{"compound": "bilayer of boron phosphide on MoSSe (S-Mo-Se from the bottom) in AbA Ab stacking", "system": "stacking listed bottom to top, anions in uppercase, layers strained to a common in-plane lattice constant", "method": "HSE06-D3(BJ) on r²SCAN+rVV10 geometries", "remark": "not checked against measurements; sensitive to the layer spacing, which this method didn't relax", "relative energy with respect to AbA Bc stacking [meV per unit cell]": 68.24}